First-principles data

| crystal | symmetry | system | theory | remark | result |
|---|---|---|---|---|---|
| β-trisilicon tetranitride | - | B(Si), uncharged, spin moment 1 μB per defect, 1e20 defects per cm³ | r²SCAN + T-matrix and Boltzmann transport | this method missed its lab check; leaves out scattering by the defect's spin or reorientation; this method makes the pure crystal's conductivity far too high | mean phonon-defect scattering rate from the force-constant change alone (2 THz) 0.14 ns⁻¹; mean phonon-defect scattering rate from the force-constant change alone (3 THz) 1.1 ns⁻¹; mean phonon-defect scattering rate from the force-constant change alone (4 THz) 2.5 ns⁻¹; mean phonon-defect scattering rate from the force-constant change alone (6 THz) 54 ns⁻¹; mean phonon-defect scattering rate from the force-constant change alone (8 THz) 72 ns⁻¹; mean phonon-defect scattering rate from the force-constant change alone (12 THz) 70 ns⁻¹ |
| rhombohedral IGZO | R3m | La(Zn), ordered host, 1×10²⁰ defects per cm³ in charge state +1, excluding free-carrier scattering | HSE06 (partly with r²SCAN force constants) + T-matrix and Boltzmann transport | the same calculation in r2SCAN missed its lab check on dopants that give free carriers; the defect's scattering is probably a little low; the real, disordered material conducts heat much less well | mean phonon-defect scattering rate from the force-constant change alone (0.5 THz) 0.24 ns⁻¹; mean phonon-defect scattering rate from the force-constant change alone (1 THz) 4.7 ns⁻¹; mean phonon-defect scattering rate from the force-constant change alone (1.5 THz) 52 ns⁻¹; mean phonon-defect scattering rate from the force-constant change alone (2 THz) 100 ns⁻¹ |
| wurtzite beryllia | - | N(i), defects of charge -1 at 1 × 10²⁰ cm⁻³, no scattering by free electrons or holes | HSE06 (partly with r²SCAN force constants) + T-matrix and Boltzmann transport | the same calculation in r2SCAN missed its lab check on dopants that give free carriers; the defect's scattering is probably a little low | mean phonon-defect scattering rate from the force-constant change alone (3 THz) 2.6 ns⁻¹; mean phonon-defect scattering rate from the force-constant change alone (4 THz) 9.8 ns⁻¹; mean phonon-defect scattering rate from the force-constant change alone (6 THz) 160 ns⁻¹; mean phonon-defect scattering rate from the force-constant change alone (8 THz) 160 ns⁻¹; mean phonon-defect scattering rate from the force-constant change alone (12 THz) 120 ns⁻¹; mean phonon-defect scattering rate from the force-constant change alone (16 THz) 130 ns⁻¹ |
| zinc-blende ZnSe | F-43m | Si(Se), neutral defect with 2 unpaired electrons, concentration 1 × 10²⁰ cm⁻³ | r²SCAN + T-matrix and Boltzmann transport | this method missed its lab check; leaves out scattering by the defect's spin or reorientation; rough, as its electronic state depends on the k-points | mean phonon-defect scattering rate from the force-constant change alone (0.5 THz) 1.4 ns⁻¹; mean phonon-defect scattering rate from the force-constant change alone (1 THz) 160 ns⁻¹; mean phonon-defect scattering rate from the force-constant change alone (1.5 THz) 57 ns⁻¹; mean phonon-defect scattering rate from the force-constant change alone (2 THz) 48 ns⁻¹; mean phonon-defect scattering rate from the force-constant change alone (3 THz) 35 ns⁻¹ |